According to PBEsol ΔSCF on r²SCAN+rVV10 geometries, a surface O atom (bonded to H and 2 Hf, and to Ti of the adsorbate; 0.1 Å above the adsorbate-free surface's top heavy atom) beside the adsorbed product of the step O-H* + Ti(OiPr)4 → O-Ti(OiPr)3* + iPrOH on hydroxylated monoclinic HfO2 (001) facet with 7.6 μ-OH groups per nm² (surface coverage 0.95 nm⁻²) (remark: its lab check passed, but had no case like this; the product may have lower forms) has an E_B(O 1s) (adsorbate-free surface E_vac = 0, calibrated to one experimental line) of 537.18 eV and an O 1s binding energy shift relative to the substrate peak of 1.77 eV.